DFT results

## InGaZnO4 (P2/m), Os on Ga's site, Ga and Zn ordered in rows, charge 0, spin 3/2, about Cs symmetry, nucleus: Zn with 4 O at 1.96 to 2.01 Å, 3.54 Å from the atom with the most spin, mean of 2 alike
DD-PBE0 on HSE06 geometries results
∫(ρ↑ − ρ↓) dV over the atom's Voronoi cell: 0.008 electrons